{"formula": "aqueous oxidation of the Si-Si bond of Si(NH2)3-SiH3 (a cluster model of silicon-rich nitride) by H2O2", "case": "1 M etchant, +3 explicit H2O, multi-step oxidation", "xc": "DLPNO-CCSD(T)/CBS//B3LYP-D4 plus ωB97M-V/SMD solvation", "remark": "this method missed its lab check", "reactant-complex free energy at 25 °C, referenced to the free reactants [kJ mol⁻¹]": 17.6, "Gibbs free energy of the first transition state (Si-O bond formation) relative to the separated reactants at 25 °C [kJ mol⁻¹]": 56.1, "ΔG of the adduct intermediate with respect to the separate reactants at 25 °C [kJ mol⁻¹]": -5.2, "Gibbs energy at 25 °C of the 2nd TS (forming bond Si–O, breaking bonds Si–Si and O–O) minus that of the separated reactants [kJ mol⁻¹]": 25.5, "Gibbs free energy of the product complex relative to the separated reactants at 25 °C [kJ mol⁻¹]": -582.7}
{"formula": "aqueous cleavage of the Ge-O bond of Ge(GeH3)(OH)2-OGeH3 (a cluster model of germanium's native oxide) by water", "case": "associative mechanism, in pure water, 3 extra water molecules treated explicitly", "xc": "r²SCAN-D4/SMD//B3LYP-D4", "remark": "this method missed its lab check", "reactant-complex free energy at 25 °C, referenced to the free reactants [kJ mol⁻¹]": 11.2, "Gibbs free energy of the first transition state (Ge-O bond formation and 2 H transfers) relative to the separated reactants at 25 °C [kJ mol⁻¹]": 74.3, "ΔG of the adduct intermediate with respect to the separate reactants at 25 °C [kJ mol⁻¹]": 37.7, "Gibbs free energy of the product complex relative to the separated reactants at 25 °C [kJ mol⁻¹]": 16.8}
{"formula": "the aqueous cleavage of the Ge-N bond of GeF3-NH2 (a cluster model of the oxidised surface of a nitride of Ge) by acid hydrolysis with H3O⁺", "case": "3 further explicit waters, etchant at 1 mol/L, associative path", "xc": "r²SCAN-D4/SMD//B3LYP-D4", "remark": "this method missed its lab check", "reactant-complex free energy at 25 °C, referenced to the free reactants [kJ mol⁻¹]": 29.9, "Gibbs free energy of the first transition state (Ge-O bond formation) relative to the separated reactants at 25 °C [kJ mol⁻¹]": 32.4, "ΔG for forming the first intermediate, an adduct, from the separate reactants at 25 °C [kJ mol⁻¹]": 5.7, "G_rel of intermediate 2 (adduct, 25 °C, reference: reactants at infinite separation) [kJ mol⁻¹]": -33.4, "G(TS3, Ge-O forming) − G(separated reactants) at 25 °C [kJ mol⁻¹]": -18.9, "relative Gibbs energy of intermediate 3 (adduct, 25 °C, separated reactants = 0) [kJ mol⁻¹]": -77.5}
{"formula": "the aqueous cleavage of the Si-Si bond of Si(SiH3)(OH)2-SiH3 (a cluster model of silicon) by HF2⁻", "case": "1 further explicit water, etchant at 1 mol/L, associative path", "xc": "ωB97M-V/SMD//B3LYP-D4", "remark": "this method missed its lab check; with so few waters the separated reactants lie too high, so the etchant seems too reactive", "reactant-complex free energy at 25 °C, referenced to the free reactants [kJ mol⁻¹]": 6.9, "ΔG for forming the first intermediate, an adduct, from the separate reactants at 25 °C [kJ mol⁻¹]": 22.3, "relative Gibbs energy of TS2 (Si-Si cleavage, 25 °C, separated reactants = 0) [kJ mol⁻¹]": 51.7, "Gibbs free energy of the second intermediate (bond cleaved, new group on the central atom) relative to the separated reactants at 25 °C [kJ mol⁻¹]": 30.2, "relative free energy of TS3 (2 H transfers, 25 °C, isolated reactants = 0) [kJ mol⁻¹]": 32.8, "Gibbs free energy of the product complex relative to the separated reactants at 25 °C [kJ mol⁻¹]": -107.2}